DFT results

| formula | space group | functional | magnetic moment [μB/atom] |
|---|---|---|---|
| infinite-layer LaNiO2 | - | r2SCAN+U+rVV10 | 0.00 |
| Ba2CrRuO6 | R-3m | r2SCAN | 0.00 |